{"formula": "VNi", "sg": "P4/nmm", "xc": "AM05", "density of electronic states g(E) within roughly 0.4 eV on either side of the Fermi level [states/eV per atom]": 0.962}
{"formula": "Hf₂CoAl₈", "sg": "#123", "xc": "HSE06", "density of electronic states g(E) within roughly 0.4 eV on either side of the Fermi level [states/eV per atom]": 0.288}
{"formula": "Mg₄Rh₂AuCu", "sg": "#166", "xc": "HSE12s", "density of electronic states g(E) within roughly 0.4 eV on either side of the Fermi level [states/eV per atom]": 0.318}
{"formula": "ZrTiSe₄", "sg": "#10", "case": "Ga_Ti center, 1 of 4 replaced", "xc": "optB86b-vdW", "density of electronic states g(E) within roughly 0.4 eV on either side of the Fermi level [states/eV per atom]": 0.269}
{"formula": "Sc4PAsBi2", "sg": "P2/m", "case": "neutral Bi vacancy (site 2 of 2), 32-atom cell", "xc": "vdW-DF3-opt1", "density of electronic states g(E) within roughly 0.4 eV on either side of the Fermi level [states/eV per atom]": 0.420}
{"formula": "Nb₆WRh", "sg": "#139", "case": "Ni_Rh center, 1 of 4 replaced", "xc": "HSE06", "density of electronic states g(E) within roughly 0.4 eV on either side of the Fermi level [states/eV per atom]": 0.614}
{"formula": "Ir", "sg": "#139", "case": "Nb_Ir center, 1 of 36 replaced", "xc": "r²SCAN+SOC", "density of electronic states g(E) within roughly 0.4 eV on either side of the Fermi level [states/eV per atom]": 0.882}
{"formula": "Ta₅MoN₆", "sg": "#157", "case": "Va_N× center (next to 5 Ta), 36 atoms/cell", "xc": "r²SCAN+SOC", "density of electronic states g(E) within roughly 0.4 eV on either side of the Fermi level [states/eV per atom]": 0.260}
{"formula": "Pd2AgSn", "sg": "P4/mmm", "case": "neutral Ag vacancy, 32-atom cell", "xc": "PBEsol", "density of electronic states g(E) within roughly 0.4 eV on either side of the Fermi level [states/eV per atom]": 0.453}
{"formula": "BaInBi₄", "sg": "#216", "case": "Sb_Bi center, dopant: Sb, 25%", "xc": "HSE06", "density of electronic states g(E) within roughly 0.4 eV on either side of the Fermi level [states/eV per atom]": 0.393}
{"formula": "Sr15CaSb4As4", "sg": "Imm2", "xc": "rev-vdW-DF2", "density of electronic states g(E) within roughly 0.4 eV on either side of the Fermi level [states/eV per atom]": 0.503}
{"formula": "Sr3Nb2O7", "sg": "I4/mmm", "case": "neutral O vacancy (site 1 of 3), 24-atom cell", "xc": "PBEsol", "density of electronic states g(E) within roughly 0.4 eV on either side of the Fermi level [states/eV per atom]": 0.424}